First-principles data

Ag3Mg3Rh2 (P-62m) / DFT-r2SCAN / CIELAB lightness L* 79 / color coordinate a* 6 / b* coordinate in CIELAB colour space 0.00 / CIELAB chroma C* 6
CuMg5Pt4 (P4/mmm) / DFT-r2SCAN / CIELAB lightness L* 86 / color coordinate a* 0.00 / b* coordinate in CIELAB colour space 4 / CIELAB chroma C* 4
C7Sc4 (P21/c) / DFT-r2SCAN / CIELAB lightness L* 71 / color coordinate a* -1 / b* coordinate in CIELAB colour space 5 / CIELAB chroma C* 5
As2HoNi4 (P42/mnm) / DFT-r2SCAN / CIELAB lightness L* 75 / color coordinate a* 3 / b* coordinate in CIELAB colour space 5 / CIELAB chroma C* 6
C3Mn7 (Pnma) / DFT-r2SCAN / CIELAB lightness L* 77 / color coordinate a* -1 / b* coordinate in CIELAB colour space 1 / CIELAB chroma C* 1
Ag2Bi2La (Cmcm) / r²SCAN+rVV10 / CIELAB lightness L* 76 / color coordinate a* 1 / b* coordinate in CIELAB colour space -2 / CIELAB chroma C* 2
CoNi5Zn4 (P4/mmm) / DFT-r2SCAN / CIELAB lightness L* 83 / color coordinate a* -1 / b* coordinate in CIELAB colour space 9 / CIELAB chroma C* 9
Al5Ba5Sb (P-6m2) / DFT-r2SCAN / CIELAB lightness L* 74 / color coordinate a* 2 / b* coordinate in CIELAB colour space -1 / CIELAB chroma C* 2
Ga6Pd4Sr (P-6m2) / DFT-r2SCAN / CIELAB lightness L* 87 / color coordinate a* -2 / b* coordinate in CIELAB colour space 10 / CIELAB chroma C* 11
YCo3Al2 (P6/mmm) / DFT-r2SCAN / CIELAB lightness L* 78 / color coordinate a* 0.00 / b* coordinate in CIELAB colour space 5 / CIELAB chroma C* 5
Cu3MnS4 (I-42m) / DFT-r2SCAN / CIELAB lightness L* 52 / color coordinate a* -15 / b* coordinate in CIELAB colour space -18 / CIELAB chroma C* 24
Sr2TiRuO6 (P4/mmm) / DFT-r2SCAN / CIELAB lightness L* 54 / color coordinate a* 0.00 / b* coordinate in CIELAB colour space 0.00 / CIELAB chroma C* 0.00